Calculated properties

1. orthorhombic niobium iridium silicide NbIrSi2 (space group Pmc21): PET-OMat-S (machine-learned potential) enthalpy of formation -0.39 eV per atom